- c-diindium trioxide, calcium on the indium site, charge +1, spin 1, on the In site with 6 O at a mean 2.18 Å, about Ci symmetry, nucleus: In with 6 O at 2.14 to 2.20 Å, 2.15 Å from the atom with the most spin, mean of 2 alike: HSE (remark: a lower, rearranged state exists) CQ(¹¹⁵In) -79.2 MHz, η_EFG 0.55, integrated spin magnetization in the atom's Voronoi volume -0.009 electrons, l = 0 projected spin population in the atom's PAW sphere -0.006 electrons, local p-channel spin population (PAW-sphere projection) -0.008 electrons